Simulation summary

transfer of CO from adsorbed Ru(CO) to the Ru(101̄1) surface, leaving a Ru adatom by harmonic transition-state theory on rev-vdW-DF2 (remark: this method missed its lab check on barriers) => log10 of the forward rate constant in s⁻¹ (200 °C) 10.7, log10 of the forward rate constant in s⁻¹ (300 °C) 11.1, log10 of the forward rate constant in s⁻¹ (400 °C) 11.4, log10 of the backward rate constant in s⁻¹ (300 °C, per site at unit coverages) 10.2